Simulation summary

When a (001)-oriented surface of FeY2C2 (C2/m) (22.5 Å thick layer) is calculated with HSE06 (remark: doubtful), the work function is 2.27 eV.
When a (100)-oriented surface of Y3CBi (P4/mbm) (10.3 Å thick layer) is calculated with PBEsol, the work function is 2.81 eV.
When a (001)-oriented surface of rock-salt YS (Fm-3m) (10.9 Å thick layer) is calculated with LDA, the work function is 2.60 eV.
We ran LDA on a (0001)-oriented surface of Nb3Ta4 (R-3m) (19.8 Å thick layer) and found that its work function is 4.24 eV.